- a-Hf<sub>0.85</sub>Lu<sub>0.09</sub>Sr<sub>0.06</sub>O<sub>x</sub>N<sub>y</sub> (N/(N+O) = 0.5): r2SCAN+rVV10 (remark: a learned potential made the glass) average Born dynamical charge of hafnium 4.77 e, average Born dynamical charge of lutetium 3.77 e, average Born dynamical charge of nitrogen -3.31 e, average Born dynamical charge of oxygen -2.69 e, average Born dynamical charge of strontium 2.74 e